{"formula": "Hf_1 on Ni(100)", "xc": "RPBE", "adatom–Ni bond length (shortest) at the lowest-barrier diffusion transition state [Å]": 2.26, "adatom height at the transition state of the easiest hop, relative to the clean surface's outermost atom [Å]": 1.66, "Bader partial charge at the lowest-barrier hop's transition state [e]": 1.08, "magnitude of the adatom's Hirshfeld magnetic moment (spin only) at the easiest hop's transition state [μB]": 0.25}
{"formula": "Hf monomer on bare NiAl(110)", "xc": "r²SCAN+rVV10", "closest Ni separation at the energetically most favourable adsorption site [Å]": 2.36, "height above the topmost atom of the clean surface at the most stable adsorption site [Å]": 1.71, "Bader charge at the preferred adsorption site [e]": 0.67, "adatom local spin magnetic moment, magnitude, by Hirshfeld analysis at the energetically most favourable site [μB]": 0.24}